Computed values

In$_7$MnAg$_8$Te$_{12}$Se$_3$I in P1 by r2SCAN+rVV10 => modulus of rigidity 12 GPa, elastic modulus 34 GPa
Rb2ZnO2 in Ibam, (121) surface by r2SCAN+rVV10 => surface energy per unit area 0.5 J m⁻²